First-principles data

formula	space group	case	method	density of states within about 0.2 eV of the Fermi level [states/eV per atom]
Pt3IrSb8(0001) slab	R-3, No. 148	3.7 Å thin film	DFT-PBEsol	0.521